Simulation summary

We ran r²SCAN+rVV10 shifted to the HSE06 gap on monoclinic PuInK2Cl6 (space group P2_1/c) and found that its long-wavelength limit of the optical refractive index n∞ is 1.72, its clamped-ion dielectric permittivity ε(∞) is 2.96, its real part of the complex refractive index at 589 nm is 1.75, its Δn (long-wavelength limit) is 0.017, its birefringence at 589 nm is 0.019 and its Abbe number (νd) is 31.